Computed values

[RPBE] Mg diffusion along the coincidence interface of Cu(111) with O-terminated α-quartz SiO2(0001), 4:1 heterointerface supercell, azimuthal angle 0°, misfit strain of 2.8% and 2.8% accommodated in SiO2 (remark: the same calculation in r2SCAN missed its lab check; an idealized interface): substitutional magnesium–copper vacancy pair energy relative to the most stable magnesium state there = 0.00 eV, Mg interstitial(cy) energy relative to the Mg ground-state configuration there = 0.46 eV